First-principles data

Task: estimate the WC result for CdNaRbF6 [P312].
Answer: atomic volume 19.3 A^3/atom

Task: estimate the r2SCAN result for ZnMnIn2F6 [Fm-3m] (remark: doubtful).
Answer: harmonic mean of the directional hole effective masses 2.003 m0

Task: estimate the PBEsol result for ZnCaSrAs2 [Cmc2_1] (remark: doubtful).
Answer: average high-frequency dielectric constant 11.00 and polarization-averaged long-wavelength refractive index 3.317

Q: What does PBEsol give for GaAl3C2O2 [Fmm2] (+1.6% uniaxial strain along [010], other dimensions held)?
A: The strain energy is 2.484 meV per atom and the σ (uniaxial, tension positive) is 4.278 GPa.